Calculated properties

transfer of one hydrogen atom from HCOOH* to the surface, leaving HCOO*, on Rh(111) initially covered with 1.3 Cp rings/nm², slab area 1.57 × 10⁻¹⁴ cm² per cell
functional: RPBE//rev-vdW-DF2
remark: the clean surface's cell may differ in width
ΔETS relative to the clean surface (gas-phase reference for both): 0.02 eV

amorphous In-Ga oxide (In:Ga = 2:1), Ga atom (neighbours O at 1.86, 1.88, 1.91, 1.96 and 2.04 Å; nearest metal In at 2.99 Å; 1.99 Å from the defect) at an O vacancy (charge +2; the missing O was bonded to 2 In and 1 Ga; nearest metals Ga at 2.0 Å, In at 2.0 Å, In at 2.5 Å, In at 3.4 Å and In at 3.4 Å)
functional: DFT (r2SCAN)
remark: not checked against measurements; a learned potential made the glass; without the cell's charged background, about 0.2 eV higher per unit of positive charge; with the core hole its sign may differ
Ga 1s XPS binding energy shift (initial-state approximation) referenced to the mean of all Ga sites in the defect-free film: -0.02 eV
Ga 1s binding energy shift in the initial-state approximation, relative to the same atom without the defect: 0.69 eV

(0001) face of wurtzite-structure ZnO after hydroxylation, carrying 5.6 OH bridges per nm², surface Zn atom (bonded to 3 O, and to S of the adsorbate; 1.4 Å below the adsorbate-free surface's top heavy atom) beside intact adsorbed H2S, areal coverage of 0.92 per square nanometer
functional: r2SCAN+rVV10
remark: the slab has an unscreened polarization field; at best metastable, as a reacted form is lower; a bond of the surface opens
shortest Zn–O bond length: 1.92 Å
longest Zn–O bond: 1.94 Å
Zn–S(ads) bond length: 2.49 Å

Ge vacancy with added H near the interface of pseudomorphic Si0.5Ge0.5 on Si(001), within Si0.5Ge0.5, 3.5 Å from interface no. 1
functional: hybrid DFT (HSE06)
remark: one site in one model; shallow levels aren't counted
thermodynamically stable charge state for EF at the Si0.5Ge0.5 valence band maximum: 0.00 e
thermodynamically stable charge state at EF = E_CBM in Si0.5Ge0.5: -2 e

amorphous Ga-Zn-O with Ga:Zn = 1:1, O atom (neighbours Ga at 1.81 Å (which has 4 O), Ga at 1.92 Å (5 O), Zn at 1.94 Å (4 O)), quenched structure 3, no defects, broadening of 1 eV, energy axis shifted so the ZnO peak matches experiment
functional: r2SCAN with a full core hole
remark: such values missed their lab check; a learned potential made the glass
leading-edge position of the O K-edge XAS at σ_abs = 0.25 Mb: 532.32 eV
O K-edge XAS centroid (528–548 eV): 538.76 eV
O K-edge XAS peak position (1st of 3 peaks): 534.9 eV
energy of the 2nd of 3 peaks in the O K-edge XANES: 536.7 eV
O K-edge absorption peak energy (3rd of 3 peaks): 539.1 eV

amorphous In-Zn-O with In:Zn = 1:1, In atom (bonded to 5 O; 3.79 Å from the defect) at an O vacancy holding one H (charge -1; as H on metal; the missing O was bonded to 1 In and 2 Zn; nearest metals Zn at 1.7 Å, Zn at 1.9 Å, In at 2.1 Å, Zn at 3.3 Å and Zn at 3.5 Å)
functional: LAK on r2SCAN geometries
remark: such values missed their lab check, which had only other elements; a learned potential made the glass; it may ionize in a larger cell; metals trap two of the electrons, and in HSE06 such forms are almost never as stable as charge +1
¹¹⁵In C_Q: -149 MHz

Si0.5Ge0.5(100), with OH on each dimer's Si and H on its Ge, on alternate sides of the row, Ti atom (in C6H18N3Ti; bonded to 3 N, and to O of the surface) of the adsorbed product of the step O-H* + Ti(NMe2)4 → O-Ti(NMe2)3* + HNMe2, coverage 0.82 per nm²
functional: r2SCAN ΔSCF on r2SCAN+rVV10 geometries
remark: not checked against measurements; one random arrangement of the alloy; the product may have lower forms; less sure for a transition metal in a compound
initial-state part of the Ti 2p3/2 shift (relative to Ti bonded to 4 N in gaseous Ti(NMe2)4): 0.65 eV

reaction W(CH3C(CH2)(CH3)N)((CH3)3CN)(N(CH3)2)2* → W((CH3)3CN)(N(CH3)2)2* + CH3C(CH2)(CH3)N* on W(110)
functional: RPBE//rev-vdW-DF2
remark: the barrier may be far too high, as the top wasn't joined to the reactant; no saddle, as the path falls straight to the products
maximum energy along the proposed reaction path, relative to the adsorbed reactant: 0.82 eV

reaction Al(CH3)2Cl* → Al(CH3)Cl* + CH3* on Al/Ni-terminated NiAl(110) precovered with 2.4 dmap per nm², 1.64 nm² cell, dmap: 1-dimethylamino-2-propoxide
functional: harmonic transition-state theory on optB88-vdW//rev-vdW-DF2
remark: the same calculation in rev-vdW-DF2 missed its lab check on clean surfaces' barriers; the layer has a lower arrangement that the search missed; the barrier may be too high, as the path starts above the reactants' lowest state; the layer rearranges into a higher form than its reference, and a lower one may exist; any barrier to entering the layer is left out; may be too fast, as any rise to the separated fragments isn't counted
common logarithm of the reaction probability per surface collision from the gas phase at 300 °C, layer blocking not included: -3.2

Q³ α-cristobalite SiO2(101) surface (4.9 SiOH nm⁻²), band of the O-H stretch of weakly hydrogen-bonded OH bonded to Si (one mode per cell) at the reacting site after the step O-H* + SiMe3(NEt2) → O-SiMe2(NEt2)* + CH4, computational cell 1.6 nm² in area
functional: rev-vdW-DF2
remark: not checked against measurements; the product may have lower forms
IR band intensity per simulation cell (electric field along the surface normal): 5.4 km/mol

O_i point defect near the interface of a-HfO2 on a-InGaZnO4, 0.8 Å into amorphous HfO2 from interface 2, bonded to 1 Hf + 1 In + 1 O at charge 0 and to 3 Hf + 1 In at charge -2
functional: DFT (r2SCAN)
remark: one site in one model; not converged with the cell's size; the same calculation in HSE06 missed its lab check
effective correlation energy U for defect charge q = -1: -0.06 eV

Janus 2H MoSSe monolayer (no substrate) with substitutional Te_S
functional: hybrid DFT (HSE06)
remark: such sites, shapes and spins missed their lab check
total spin magnetisation (q = 0): 0.0 μB
shortest Te–Mo interatomic distance at charge 0: 2.70 Å
net atomic charge of Te from Bader analysis, charge state 0: -0.13 e